aluminum (Al) (I4/mmm, no. 139), Au_Al, substitution level 1/36
functional: rVV10
remark: doubtful: it includes the strain energy of another functional's geometry
substitution energy: -0.4 eV

rock-salt GaN (Fm-3m), Ru substituting for Ga, 1 in 16
functional: TM
remark: doubtful: it includes the strain energy of another functional's geometry
substitution energy: 2.3 eV

BeSb2Si (I-42d, no. 122), Ga_Si, substitution level 1/8
functional: PET-OMat-S (machine-learned potential)
substitution energy: -0.3 eV

Ga3AlPSb3 (Amm2), Si substituting for Sb (next to 4 Ga), 1 in 12
functional: BLYP+D3
remark: doubtful: it includes the strain energy of another functional's geometry
substitution energy: 0.5 eV

Nb6WAl (Pm-3), Ga substituting for Al, 1 in 4
functional: PET-OMAD-S (machine-learned potential)
substitution energy: -0.1 eV

MoPd12Sn3 (P4/mmm, no. 123), Sb_Sn (site 1 of 2), substitution level 1/6
functional: GGA-PBEsol
substitution energy: 0.7 eV

In3N2P (Cmc21, no. 36), Mg_In (site 3 of 3), substitution level 1/12
functional: LDA
remark: doubtful: it includes the strain energy of another functional's geometry
substitution energy: -0.8 eV

Cu4LaPt (P-6m2, no. 187), Ni_Pt, substitution level 1/6
functional: r2SCAN+rVV10
substitution energy: 1.2 eV